Simulation summary

MnGa2F6 (space group C2/c), (010) facet, 2 F termination above 2 F, from the bulk band edges by r2SCAN+U -> VBM depth below vacuum 8.5 eV
α-TiNI, point defect Te_I by r2SCAN+rVV10 with HSE06 band edges (remark: further charges may be stable) -> trap level E_t − E_v (+3/+2) 0.01 eV, trap depth E_c − E_t (+3/+2) 0.54 eV, trap level E_t − E_v (+2/+1) 0.20 eV, trap depth E_c − E_t (+2/+1) 0.35 eV, trap level E_t − E_v (+1/−1) 0.41 eV, trap depth E_c − E_t (+1/−1) 0.14 eV
AgGeSbO5 (space group C2/c), O vacancy, site 4e at 0 0.08 0.25 by HSE06 -> trap level E_t − E_v (0/−1) 2.01 eV, trap depth E_c − E_t (0/−1) 0.09 eV
NbMoS4 (space group Cmm2) by r2SCAN+rVV10 -> electron affinity (EA) of a single layer 6.08 eV, geometric thickness of one layer (without vdW radii) 3.13 Å, repeat distance per layer in the bulk 6.15 Å, closest atomic contact between neighboring layers 3.43 Å
post-perovskite MgGeO3 (space group Cmcm), Al on Ge's site, in the growth that favours it most by r2SCAN with HSE06 band edges (remark: further charges may be stable) -> E_form at the VBM (q = +1) 1.47 eV, E_form at the VBM (q = 0) 1.22 eV, E_form at the VBM (q = -1) 2.63 eV
AsS2 (space group P21), point defect N_S, 2a (0.32, 0.51, 0.98) by r2SCAN+rVV10 with HSE06 band edges -> unpaired electron count at charge 0 1, unpaired electron count at charge -1 0.00
CrH16C8O2Br2 (space group P-1), (011) facet, H termination above 2 H, C, HC (out of H2C), HC, a half-occupied layer of H, C, H, O, H (out of H2C) and Br by r2SCAN+rVV10 -> E_surf 0.2 J/m2
SrHfSi3O9 (space group P-6c2), point defect V_Sr, in the growth regime where the defect forms most readily by r2SCAN with HSE06 band edges (remark: further charges may be stable) -> E_form at the VBM (q = -1) 5.88 eV, E_form at the VBM (q = -2) 7.72 eV
BaCuTe2O7 (space group Ama2), (010) facet, Ba termination above 2 O by r²SCAN -> E_surf 0.5 J/m2
vacancy-ordered double perovskite Cs2TeCl6, (110) facet, a half-occupied layer of Cl termination above Cs2TeCl2, from the bulk band edges by HSE06 -> VBM depth below vacuum 7.0 eV
C15 HfFe2 (space group Fd-3m), (100) facet, Hf termination above 2 Fe and, on the other side, 2 Fe termination above Hf by r²SCAN -> average surface energy 2.75 J/m2, average of the principal surface stresses (mean of both faces, tension positive) 1.5 N/m
CrTa2F12 (space group P-1) by r2SCAN+U+rVV10 -> electron affinity (EA) of a single layer 4.11 eV, monolayer total magnetic moment 4 μB per formula unit, geometric thickness of one layer (without vdW radii) 7.69 Å, repeat distance per layer in the bulk 8.48 Å, closest atomic contact between neighboring layers 2.80 Å
Sr2ZnMoO6 (space group I4/m), (101) facet, a half-occupied layer of Zn termination above O by r²SCAN -> energy of occupied surface states above the valence band maximum 0.15 eV, isotropic part of the surface stress tensor (positive for tension) -1.2 N/m
Ag2TeO3 (space group P21/c), point defect Ag_Te by HSE06 -> trap level E_t − E_v (−2/−3) 1.66 eV, trap depth E_c − E_t (−2/−3) 1.46 eV
BaZnSnS4 (space group Fdd2), point defect V_Ba, 8a (0, 0, 0.5) by HSE06 -> trap level E_t − E_v (0/−2) 1.22 eV, trap depth E_c − E_t (0/−2) 2.19 eV
SrAl2SiS6 (space group C2/c), (021) surface, ending in Al over AlS4 by r2SCAN+rVV10 -> calculated surface bandgap E_g 2.86 eV
MnTa2Te6 (space group C2/m) by r2SCAN+rVV10 -> repeat distance per layer in the bulk 6.53 Å, closest atomic contact between neighboring layers 3.72 Å
Pb2ZrTiO6 (space group Cm), (010) surface, ending in half a plane of O over Pb2ZrTiO2, from the bulk band edges by r²SCAN -> electron affinity 3.1 eV
Li4TeO5 (space group P-1), (-121) facet, 0.5 O (out of Li4TeO5) termination above Li4TeO4.5 (out of Li4TeO5) and Li4TeO5 by r²SCAN -> displacement of surface oxygen atoms away from the middle of the slab 0.11 Å
Y2GeO5 (space group C2/c), neutral point defect V_Ge, in the germanium-rich limit by r²SCAN -> change in net magnetic moment 0.0 Bohr magnetons
ScZrN2 (space group P4/mmm), dilute-limit Si incorporation by r²SCAN (remark: it replaces Zr; with a chemical potential of -2.95 eV for the replaced atom) -> E_sol relative to the pure solute element 2.32 eV
Sr2CaWO6 (space group I4/m), point defect V_O, Wyckoff 4e, fractional coordinates (0, 0, 0.27), defect formation energy minimized over allowed chemical potentials by r2SCAN with HSE06 band edges (remark: further charges may be stable; The perfect crystal gains by a distortion that a defect or a carrier set off in another calculation, so it is probably unstable at 0 K, and these numbers are for the undistorted form) -> E_form at the VBM (q = +2) -5.97 eV, E_form at the VBM (q = +1) -2.47 eV, E_form at the VBM (q = 0) 2.06 eV
wollastonite (CaSiO3) (space group P-1), Cl on O's site, site 2i at 0.24 0.63 0.52, in the growth that favours it most by r2SCAN with HSE06 band edges -> E_form at the VBM (q = +1) -1.70 eV, E_form at the VBM (q = 0) 3.33 eV, E_form at the VBM (q = -1) 8.12 eV, E_form at the VBM (q = -2) 15.14 eV, E_form at the VBM (q = -3) 21.85 eV
Ag2InGaTe4 (space group I-4), point defect Sn_In by r2SCAN+rVV10 with HSE06 band edges -> 0–0 transition energy for hole capture starting from charge state 0 0.82 eV, relaxation energy E_rel (hole capture, initial charge 0) 0.18 eV, average vibrational quantum for hole capture by a center of charge 0 16 meV, lower limit on the Huang–Rhys factor for hole capture by a center of charge 0 11.6, classical barrier for nonradiative hole capture in charge state 0 0.55 eV, luminescence peak if a centre of charge 0 captures a hole radiatively 0.63 eV
MnTi2O4 (space group I41/a), (110) facet, Mn termination above O, from the bulk band edges by r2SCAN+U -> electron affinity 3.3 eV
ScSb3Te6 (space group R-3m), (0001) facet, Te termination above 3 Te, from the bulk band edges by r2SCAN+rVV10 -> electron affinity 4.5 eV
CaWO4 (space group I41/a), point defect N_O by HSE06 -> trap level E_t − E_v (0/−1) 2.27 eV, trap depth E_c − E_t (0/−1) 3.42 eV
Fe3Al2Si3 (space group P-1), (10-1) facet, FeAl termination above Si by r²SCAN -> isotropic part of the surface stress tensor (positive for tension) 1.9 N/m
Ga2GeSe (space group I-42d), point defect Ge_Ga by HSE06 -> trap level E_t − E_v (+1/0) 1.20 eV, trap depth E_c − E_t (+1/0) 0.00 eV
stannite CuZn2GaS4, neutral point defect V_Cu, in the copper-rich limit by r²SCAN -> energy of formation with atoms fixed at their unrelaxed positions 1.09 eV
B1 BaS, point defect V_Ba by r2SCAN+rVV10 with HSE06 band edges (remark: further charges may be stable) -> unpaired electron count at charge +4 0.00, unpaired electron count at charge +2 0.00, unpaired electron count at charge -1 1, unpaired electron count at charge -2 0.00
Ba2GeS4 (space group Pnma), point defect Fe_Ge by r2SCAN+rVV10 with HSE06 band edges (remark: The perfect crystal gains by a distortion that a defect or a carrier set off in another calculation, so it is probably unstable at 0 K, and these numbers are for the undistorted form) -> spectral width of the emission at T = 300 K (e⁻ capture, initial q = 0) 0.42 eV